Simulation summary

We ran LAK on r²SCAN geometries on an In atom (bonded to 6 O; 3.89 Å from the defect) at interstitial H (charge -1; as H on metal; nearest metals Zn at 1.7 Å, In at 1.8 Å, Ga at 2.5 Å, Zn at 3.3 Å and Zn at 3.3 Å) in non-crystalline InGaZnO4 formed by cooling at 270 kelvin per picosecond (remark: such values missed their lab check, which had only other elements; a learned potential made the glass; usually not the lowest form at this charge) and found that its ¹¹⁵In quadrupole coupling C_Q (eQV_zz/h) is 209 MHz.